{"formula": "Cd5BeS3Se3", "sg": "P3m1", "case": "Cl dopant on a S site (site 1 of 3), 1/12 substitution", "xc": "RPBE", "remark": "doubtful: it includes the strain energy of another functional's geometry", "ΔE_sub [eV]": 0.4}
{"formula": "LiRuGa2(110) surface", "sg": "Fm-3m", "case": "4.3 Å thick layer", "xc": "PBEsol", "density of states N(E) averaged over approximately EF ± 0.2 eV [states/eV per atom]": 0.584}
{"formula": "CdSe2O5(001) surface", "sg": "C2/c", "case": "10.4 Å thick layer", "xc": "PBEsol", "surface energy [J/m²]": 0.2}
{"formula": "Hf2SnSiO8", "sg": "I-4m2", "xc": "PBEsol", "remark": "doubtful: it includes the strain energy of another functional's geometry", "ΔE_mix vs. I41/amd HfSiO4 and I41/amd HfSnO4 [meV per atom]": 34.30}